First-principles data

A sheet of GeBi2Te4 was studied in r2SCAN (remark: without LO-TO splitting), where its highest optical phonon frequency at Γ equals 180 cm^-1.

Within LDA, Hg3S2Se [P-3m1] (remark: doubtful) is found to have an average DOS within approximately ±0.2 eV of the Fermi level of 0.408 states/eV per atom.

Within PBE+D3(BJ), Mo2ReS5Se [P3m1] (+5.4% shear, axes [1-100] and [0001]) is found to have a total magnetic moment per atom of 0.06 Bohr magnetons per atom.

Pt2Si3 [P6_3/mmc] ((0001) biaxial strain, ε = +1.6%) was studied in PBE, where its volume equals 16.6 Å3/atom.